optB88-vdW predicts that a substitutional Bi impurity at the Mo site (BiMo) in hexagonal Sn$_{2}$ReMoS$_{8}$ in P$\bar{6}$m2 (1 out of 4) (remark: doubtful: the cells may differ in a second way, such as a distortion that only some of them made, so their differences needn't come from the stated change) has a density of states within about 0.4 eV of the Fermi level of 0.251 states/eV per atom.

GGA-PBEsol predicts that tetragonal MnGdSi in P4/nmm has a density of states within about 0.4 eV of the Fermi level of 0.843 states/eV per atom, a spin polarisation near the Fermi level of -19.84 % and a largest spin moment on one atom of 7.124 μB.